1. BeCdSn2P4 [I-4], In incorporated on the Sn sublattice (InSn) (site 1 of 2), 1 in every 8 substituted: r2SCAN ΔE_sub 0.27 eV
2. Si3C [P3m1]: Tersoff (force field) volume per atom 14.5 Å^3/atom
3. WMo2Si6 [C222], (001) surface, 6.6 Å film: r2SCAN mean nearest-neighbor separation 2.516 Å, distance between the top and bottom atomic planes of the slab 4.453 Å, closest atom–atom distance 2.440 Å
4. aluminum(III) oxide, (0001)-oriented film, ≈9 Å thick, Al → In substitution at the outermost Al sites: PBE EA 2.48 eV